rev-vdW-DF2 predicts that CCHCHCC adsorbed on Ru(10-15) has a net Bader charge on the adsorbate of -1.31 e, a work function change on adsorption (one adsorbate per 1.35 nm²) of -0.20 eV and a highest harmonic wavenumber of the adsorbate of 3064 cm-1.
r2SCAN+rVV10 gives H2 adsorption on NH2- and H-covered Si(100)-2×1, one NH2 and one H per dimer, all NH2 on the same side of the row (adsorbed as the whole molecule, 0.85 per square nanometre) a net Bader charge on the adsorbate of -0.01 e and a vacuum level shift on adsorption of 0.01 eV.